Calculated properties

According to HSE06, zinc-site aluminum (Al_Zn) (next to 3 Pt and 5 Zn) in triclinic Ca₃Pt₄Zn₇ [P1̄] (1/14 substitution) has a substitutional energy of -0.55 eV.
At the LDA level, I substituting for S (site 1 of 3) in MoSTe [P3m1] (1 in 12) (remark: doubtful: it includes the strain energy of another functional's geometry) shows a substitutional energy of 1.48 eV.
According to r2SCAN+SOC, bismuth-site germanium (Ge_Bi) (site 2 of 2) in rhombohedral barium bismuth oxide (1/6 substitution) (remark: doubtful: it includes the strain energy of another functional's geometry) has a substitutional energy of -1.89 eV.
According to LDA, Pb substituting for Sn in PtCuZn3Sn2 [P63/mmc] (1 in 12) (remark: doubtful: it includes the strain energy of another functional's geometry) has a substitutional energy of 0.77 eV.
At the PBEsol level, Ir substituting for Mn in τ-MnAl [P4/mmm] (1 in 16) shows a substitutional energy of -1.04 eV.
At the HSE06 level, Si substituting for Ti (11-fold site) in Ti2Sn [P63/mmc] (1 in 24) shows a substitutional energy of 1.82 eV.
According to r2SCAN+SOC, Ge substituting for In in LaZnIn [P63mc] (1 in 8) (remark: doubtful: it includes the strain energy of another functional's geometry) has a substitutional energy of -0.12 eV.
According to LDA, aluminum-site cadmium (Cd_Al) in purple plague (gold dialuminide) [Fm3̄m] (1/16 substitution) (remark: doubtful: it includes the strain energy of another functional's geometry) has a substitutional energy of 0.89 eV.
According to PET-MAD-S 1.6 (machine-learned potential), rhodium-site palladium (Pd_Rh) (site 2 of 2) in tetragonal AgLa₈Rh₅ [I4̄] (1/10 substitution) has a substitutional energy of -0.15 eV.
At the HSE06 level, Cd substituting for Li in LiAlPb2O6 [R3] (1 in 4) (remark: doubtful: it includes the strain energy of another functional's geometry) shows a substitutional energy of 2.11 eV.
At the PBEsol level, nickel-site palladium (Pd_Ni) (next to 2 Co, 3 Ni and 6 Si) in orthorhombic Co₃Ni₃Si₄ [Pmm2] (1/12 substitution) shows a substitutional energy of 0.20 eV.
At the PBEsol level, molybdenum-site silicon (Si_Mo) in β-zinc molybdenum oxide (1/4 substitution) (remark: doubtful: two programs disagree under PBEsol) shows a substitutional energy of 2.41 eV.
At the LDA level, aluminum-site platinum (Pt_Al) in B2 nickel monoaluminide (1/16 substitution) (remark: doubtful: it includes the strain energy of another functional's geometry) shows a substitutional energy of 0.62 eV.
At the r2SCAN level, bromine-site sulfur (S_Br) (3-fold site) in triclinic Br₃INa [P1̄] (1/18 substitution) (remark: doubtful: it includes the strain energy of another functional's geometry) shows a substitutional energy of 1.61 eV.
At the HSE06 level, scandium-site rhodium (Rh_Sc) in cubic C₃Sc₄ [I4̄3d] (1/16 substitution) shows a substitutional energy of 2.30 eV.
According to r2SCAN, bromine-site chlorine (Cl_Br) (site 3 of 4) in rhombohedral Br₁₂CSc₇ [R3] (1/24 substitution) has a substitutional energy of -0.45 eV.